Calculated properties

NiCp(NO) adsorbed on Ni/Si-terminated NiSi(010) (axes b < a < c) | detailed balance with unit sticking on rev-vdW-DF2 (remark: this method missed its lab check on binding energies) | log10 of the desorption rate constant in s⁻¹ at 200 °C -12.3 | log10 of the desorption rate constant in s⁻¹ at 300 °C -7.1 | log10 of the desorption rate constant in s⁻¹ at 400 °C -3.5
CO adsorbed on Al/Co-terminated CoAl(110) | detailed balance with unit sticking on RPBE//rev-vdW-DF2 (remark: the same calculation in rev-vdW-DF2 missed its lab check on binding energies) | log10 of the desorption rate constant in s⁻¹ at 200 °C -3.6 | log10 of the desorption rate constant in s⁻¹ at 300 °C -0.3 | log10 of the desorption rate constant in s⁻¹ at 400 °C 2.1
CH₃CH₂CH₂CH₃ on Si-terminated C54-TiSi₂(111) | detailed balance with unit sticking on rev-vdW-DF2 (remark: this method missed its lab check on binding energies) | log10 of the desorption rate constant in s⁻¹ at 200 °C 11.9 | log10 of the desorption rate constant in s⁻¹ at 300 °C 12.4 | log10 of the desorption rate constant in s⁻¹ at 400 °C 12.7
atomic F adsorbed on Ni-terminated δ-Ni2Si(100) (axes b < a < c) | detailed balance with unit sticking on RPBE//rev-vdW-DF2 (remark: the same calculation in rev-vdW-DF2 missed its lab check on binding energies) | log10 of the desorption rate constant in s⁻¹ at 200 °C -30.5 | log10 of the desorption rate constant in s⁻¹ at 300 °C -22.7 | log10 of the desorption rate constant in s⁻¹ at 400 °C -17.2
HCN/θ-CuAl₂(001) (Al-terminated) | detailed balance with unit sticking on optB88-vdW//rev-vdW-DF2 (remark: the same calculation in rev-vdW-DF2 missed its lab check on binding energies; the surface itself rearranges) | log10 of the desorption rate constant in s⁻¹ at 200 °C -2.2 | log10 of the desorption rate constant in s⁻¹ at 300 °C 1.2 | log10 of the desorption rate constant in s⁻¹ at 400 °C 3.5
CH₃OH adsorbed on the Ir(111) surface | detailed balance with unit sticking on rev-vdW-DF2 (remark: this method missed its lab check on binding energies) | log10 of the desorption rate constant in s⁻¹ at 200 °C 9.6 | log10 of the desorption rate constant in s⁻¹ at 300 °C 10.7 | log10 of the desorption rate constant in s⁻¹ at 400 °C 11.4
W((CH3)3CN)2(N(CH3)2)2 adsorbed on W(110) | detailed balance with unit sticking on rev-vdW-DF2 (remark: this method missed its lab check on binding energies) | log10 of the desorption rate constant in s⁻¹ at 200 °C -25.4 | log10 of the desorption rate constant in s⁻¹ at 300 °C -16.9 | log10 of the desorption rate constant in s⁻¹ at 400 °C -10.9
AlF adsorbed on Al/Ni-terminated NiAl(110) | detailed balance with unit sticking on rev-vdW-DF2 (remark: this method missed its lab check on binding energies) | log10 of the desorption rate constant in s⁻¹ at 200 °C -6.6 | log10 of the desorption rate constant in s⁻¹ at 300 °C -2.7 | log10 of the desorption rate constant in s⁻¹ at 400 °C 0.0
AlHCl₂ adsorbed on the Al/Sc-terminated Al₃Sc(111) surface | detailed balance with unit sticking on optB88-vdW//rev-vdW-DF2 (remark: the same calculation in rev-vdW-DF2 missed its lab check on binding energies) | log10 of the desorption rate constant in s⁻¹ at 200 °C -1.1 | log10 of the desorption rate constant in s⁻¹ at 300 °C 2.0 | log10 of the desorption rate constant in s⁻¹ at 400 °C 4.1
CH₂CCHCCH adsorbed on the Mo(321) surface | detailed balance with unit sticking on r2SCAN+rVV10//rev-vdW-DF2 (remark: the same calculation in rev-vdW-DF2 missed its lab check on binding energies) | log10 of the desorption rate constant in s⁻¹ at 200 °C -48.3 | log10 of the desorption rate constant in s⁻¹ at 300 °C -36.4 | log10 of the desorption rate constant in s⁻¹ at 400 °C -28.1
Al(CH₃CH(CH₂)CH₃)2(Me-AMD) adsorbed on the Al/Rh-terminated RhAl(110) surface, Me-amd: N,N'-dimethylacetamidinate | detailed balance with unit sticking on r2SCAN+rVV10//rev-vdW-DF2 (remark: the same calculation in rev-vdW-DF2 missed its lab check on binding energies) | log10 of the desorption rate constant in s⁻¹ at 200 °C -2.9 | log10 of the desorption rate constant in s⁻¹ at 300 °C 1.4 | log10 of the desorption rate constant in s⁻¹ at 400 °C 4.4
Al(CH₃)₃ adsorbed on the Ru(10-11) surface | detailed balance with unit sticking on RPBE//rev-vdW-DF2 (remark: the same calculation in rev-vdW-DF2 missed its lab check on binding energies; some starts fell apart, so it may be short-lived) | log10 of the desorption rate constant in s⁻¹ at 200 °C 7.3 | log10 of the desorption rate constant in s⁻¹ at 300 °C 9.1 | log10 of the desorption rate constant in s⁻¹ at 400 °C 10.4
SiH₄ on Si-terminated TaSi₂(10-12) | detailed balance with unit sticking on rev-vdW-DF2 (remark: this method missed its lab check on binding energies; some starts fell apart, so it may be short-lived) | log10 of the desorption rate constant in s⁻¹ at 200 °C 7.9 | log10 of the desorption rate constant in s⁻¹ at 300 °C 9.3 | log10 of the desorption rate constant in s⁻¹ at 400 °C 10.3
SiF₄ on Si-terminated CoSi₂(111) | detailed balance with unit sticking on optB88-vdW//rev-vdW-DF2 (remark: the same calculation in rev-vdW-DF2 missed its lab check on binding energies) | log10 of the desorption rate constant in s⁻¹ at 200 °C 12.4 | log10 of the desorption rate constant in s⁻¹ at 300 °C 12.7 | log10 of the desorption rate constant in s⁻¹ at 400 °C 12.9
CH₃CH(CH₃)NC(CH₃)NC(CH₃)CH₃ adsorbed on the Co/Si-terminated CoSi(100) surface | detailed balance with unit sticking on r2SCAN+rVV10//rev-vdW-DF2 (remark: the same calculation in rev-vdW-DF2 missed its lab check on binding energies; the slab's lower magnetic state isn't used) | log10 of the desorption rate constant in s⁻¹ at 200 °C -10.4 | log10 of the desorption rate constant in s⁻¹ at 300 °C -4.9 | log10 of the desorption rate constant in s⁻¹ at 400 °C -1.0
SiH3OC(CH3)(CHC(CH3)(O)) adsorbed on Ru/Si-terminated CsCl-type RuSi(110) | detailed balance with unit sticking on rev-vdW-DF2 (remark: this method missed its lab check on binding energies; a lower, chelated state may have been missed) | log10 of the desorption rate constant in s⁻¹ at 200 °C -3.2 | log10 of the desorption rate constant in s⁻¹ at 300 °C 0.9 | log10 of the desorption rate constant in s⁻¹ at 400 °C 3.8